Simulation summary

Crystal  Symmetry  Theory  Result
Sc2Cu2Sn  P4/mbm  r²SCAN  avg. Bader charge (Sc) 1.53 e; avg. Bader charge (Cu) -1.14 e; avg. Bader charge (Sn) -0.77 e
RbPb2F5  Immm  r²SCAN  avg. Bader charge (Rb) 0.91 e; avg. Bader charge (Pb) 1.57 e; avg. Bader charge (F) -0.81 e
C4H12N10O8  P-1  r2SCAN+rVV10  avg. Bader charge (C) 1.24 e; avg. Bader charge (H) 0.55 e; avg. Bader charge (O) -0.72 e; avg. Bader charge (N) -0.58 e
antimony trifluoride (SbF3)  P4/nmm  r2SCAN+rVV10  avg. Bader charge (Sb) 2.29 e; avg. Bader charge (F) -0.76 e
Co5Ge2  P63cm  r²SCAN  avg. Bader charge (Co) 0.02 e; avg. Bader charge (Ge) -0.06 e
PdPt7Bi2P2  I4/mmm  r²SCAN  avg. Bader charge (Pd) 0.18 e; avg. Bader charge (Pt) -0.32 e; avg. Bader charge (Bi) 0.68 e; avg. Bader charge (P) 0.37 e
InSn4As5  R3m  r2SCAN+rVV10  avg. Bader charge (In) 0.82 e; avg. Bader charge (Sn) 0.68 e; avg. Bader charge (As) -0.70 e
Ca3Pt4Ga4  I-43m  r²SCAN  avg. Bader charge (Ca) 1.44 e; avg. Bader charge (Pt) -1.37 e; avg. Bader charge (Ga) 0.29 e
tantalum pentoxide (Ta2O5)  Pmmn  r²SCAN  avg. Bader charge (Ta) 3.07 e; avg. Bader charge (O) -1.23 e
Sr2MnNbO6  I4/m  r2SCAN+U  avg. Bader charge (Sr) 1.63 e; avg. Bader charge (Mn) 1.86 e; avg. Bader charge (Nb) 2.83 e; avg. Bader charge (O) -1.33 e
Ba2CoPtN  P4/mmm  r²SCAN  avg. Bader charge (Ba) 1.28 e; avg. Bader charge (Co) 0.26 e; avg. Bader charge (Pt) -1.31 e; avg. Bader charge (N) -1.51 e
NaCaZnScSi4O12  C2  r²SCAN  avg. Bader charge (Na) 0.89 e; avg. Bader charge (Ca) 1.64 e; avg. Bader charge (Zn) 1.42 e; avg. Bader charge (Sc) 2.16 e; avg. Bader charge (Si) 3.32 e; avg. Bader charge (O) -1.62 e
CrPd6Au5  P2/m  r²SCAN  avg. Bader charge (Cr) 1.05 e; avg. Bader charge (Pd) -0.04 e; avg. Bader charge (Au) -0.16 e
La7In3N2  Cmmm  r²SCAN  avg. Bader charge (La) 1.21 e; avg. Bader charge (In) -1.59 e; avg. Bader charge (N) -1.85 e
InPu2Br6  P-31m  r2SCAN+U  avg. Bader charge (In) 0.79 e; avg. Bader charge (Pu) 1.75 e; avg. Bader charge (Br) -0.71 e
Pd9ZnAl2  P4/mmm  r²SCAN  avg. Bader charge (Pd) -0.46 e; avg. Bader charge (Zn) 0.56 e; avg. Bader charge (Al) 1.79 e
La2Pt3Al4Si2  Cmmm  r²SCAN  avg. Bader charge (La) 1.58 e; avg. Bader charge (Pt) -3.22 e; avg. Bader charge (Al) 1.89 e; avg. Bader charge (Si) -0.52 e
CuNiMnS4  Imma  r²SCAN  avg. Bader charge (Cu) 0.62 e; avg. Bader charge (Ni) 0.80 e; avg. Bader charge (Mn) 1.32 e; avg. Bader charge (S) -0.68 e
Sn2BiAs  R-3m  r2SCAN+rVV10  avg. Bader charge (Sn) 0.46 e; avg. Bader charge (Bi) -0.23 e; avg. Bader charge (As) -0.69 e
Ag6TcF12  R-3  r²SCAN  avg. Bader charge (Ag) 0.97 e; avg. Bader charge (Tc) 2.43 e; avg. Bader charge (F) -0.69 e
VNi12In3  P4/mmm  r²SCAN  avg. Bader charge (V) 1.16 e; avg. Bader charge (Ni) -0.23 e; avg. Bader charge (In) 0.54 e
Zr2BiAs  R3m  r²SCAN  avg. Bader charge (Zr) 1.50 e; avg. Bader charge (Bi) -1.18 e; avg. Bader charge (As) -1.81 e
Cr2TiSe4  Cm  r²SCAN  avg. Bader charge (Cr) 1.17 e; avg. Bader charge (Ti) 1.60 e; avg. Bader charge (Se) -0.99 e
HfIrIn  P-62m  r²SCAN  avg. Bader charge (Hf) 1.69 e; avg. Bader charge (Ir) -1.85 e; avg. Bader charge (In) 0.16 e
Hg2As3Cl  C2/c  r2SCAN+rVV10  avg. Bader charge (Hg) 0.29 e; avg. Bader charge (As) 0.03 e; avg. Bader charge (Cl) -0.68 e
Ba2Ag12Sb7  P-3  r²SCAN  avg. Bader charge (Ba) 1.33 e; avg. Bader charge (Ag) -0.07 e; avg. Bader charge (Sb) -0.26 e
YTaPt2Sn2  Pmn2_1  r²SCAN  avg. Bader charge (Y) 1.73 e; avg. Bader charge (Ta) 1.56 e; avg. Bader charge (Pt) -1.82 e; avg. Bader charge (Sn) 0.17 e
TlInGe2Br8  P-1  r2SCAN+rVV10  avg. Bader charge (Tl) 0.72 e; avg. Bader charge (In) 1.51 e; avg. Bader charge (Ge) 1.00 e; avg. Bader charge (Br) -0.53 e
Mg3Fe3(PO4)4  P1  r2SCAN+U  avg. Bader charge (Mg) 1.78 e; avg. Bader charge (Fe) 1.50 e; avg. Bader charge (P) 3.89 e; avg. Bader charge (O) -1.59 e
La2Co4GaGe3  P-4m2  r²SCAN  avg. Bader charge (La) 1.52 e; avg. Bader charge (Co) -0.30 e; avg. Bader charge (Ga) -0.08 e; avg. Bader charge (Ge) -0.59 e
CaIrIn5  P4/mmm  r²SCAN  avg. Bader charge (Ca) 1.29 e; avg. Bader charge (Ir) -1.37 e; avg. Bader charge (In) 0.02 e
Y4Ti2Nb2O15  Imm2  r²SCAN  avg. Bader charge (Y) 2.26 e; avg. Bader charge (Ti) 2.36 e; avg. Bader charge (Nb) 2.88 e; avg. Bader charge (O) -1.30 e